Calculated properties

Compound	Symmetry	Method	Result	expt.
Y5Re2O12	C2/m	r²SCAN	volume 13 Å³/atom	-
HfTiTaB6	P6mm	r²SCAN	volume 9 Å³/atom	-
CaSi3	I4/mmm	r²SCAN	net spin moment 0.0 Bohr magnetons per atom	-
La2GeI2	R-3m	a fit to the RPA's screening (on r2SCAN's bands)	inverse screening radius 1.13 Å⁻¹	-
CaNiF5	C2/m	r2SCAN+U	maximum on-site magnetic moment 0.88 Bohr magnetons; magnetic polarization J 0.00 T; energy advantage of parallel spin alignment over the best alternative arrangement -61 meV per magnetic atom	-
NbS3	P21/m	r2SCAN+rVV10	calculated density 4.32 g cm⁻³; energy above the lowest-energy combination of other phases 49 meV/atom; cohesive energy 4.92 eV per atom; DOS(EF) 0.29 per eV per atom	NbS3 (distorted ZrSe3 type, P-1): density 4.143 g/cm³
RbOH·3H2O	Cm	r2SCAN+rVV10	ΔEf -1.2 eV per atom	-
CoTiF6	R-3	r2SCAN+U	volume 13 Å³/atom	-